rhombohedral ordered In0.5Ga0.5Se (R3m), neutral selenium vacancy (V_Se) (next to 3 In), under -1.6% of biaxial strain in the (0001) plane (on the ordered crystal's own axes), 28-atom cell / PBE0@PBE / calculated maximum bandgap in the neighbourhood of the Fermi energy 2.108 eV / calculated electronic gap between occupied and empty levels 2.108 eV
WC-type niobium mononitride (P-6m2), zirconium substituting for niobium (Zr_Nb), 1 in 18 / DFT (PBEsol) / lattice parameter a 2.942 angstrom / lattice constant c 2.858 angstrom / mean dopant-site bond length (CN = 6) 2.259 angstrom / ΔV/V (per-atom volumes) 0.634 %
rhombohedral CdPbSSe (R3m), neutral oxygen interstitial (O_i), 28-atom cell, from the pure elements / rVV10 / defect formation enthalpy ΔHf -0.66 eV
CdMnSe2 (R3m) / PW91 / net magnetization 1.25 Bohr magnetons per atom
Fe2CoPt2MnNi2 (C2/m) / DFT (r2SCAN) (remark: doubtful) / net magnetization 1.75 Bohr magnetons per atom
tetragonal MnCoNi6 intermetallic (P4/mmm), neutral nickel vacancy (V_Ni) (next to 4 Mn and 8 Ni), 32-atom cell, from the pure elements / MACE-MPA-0 (machine-learned potential) / defect formation enthalpy ΔHf 1.52 eV
orthorhombic ordered Hf0.5Ti0.5Si2 (Amm2), gallium substituting for silicon (Ga_Si) (site 3 of 4), 12.5% Ga / DFT (PBEsol) / lattice parameter a 3.606 angstrom / b-axis lattice constant 3.612 angstrom / lattice constant c 13.88 angstrom / mean dopant-site bond length (CN = 8) 2.658 angstrom / ΔV/V (per-atom volumes) 0.999 %
hexagonal Ti3AgS3 (titanium silver sulfide) (P63/mmc), (0001) facet, 11.2 Å film / DFT-LDA / workfunction 4.36 eV